First-principles data

Yb2Zn(SO4)2(TeO3)2 (space group #2) / r2SCAN / ΔH_f -1.96 eV atom⁻¹
Rb4CeSc3Te8 (space group #166) / r2SCAN+rVV10 / ΔH_f -1.50 eV atom⁻¹